First-principles data

| crystal | symmetry | case | method | theoretical smallest direct gap [eV] |
|---|---|---|---|---|
| As1 Ca2 O7 V1 | Cm, #8 | +0.5% uniaxial strain along [100] | DD-r2SCANH | 7.111 |
| ordered Hg₀.₃₇₅Zn₀.₆₂₅S | P3m1, #156 | - | r2SCAN+D3(BJ)+SOC | 0.719 |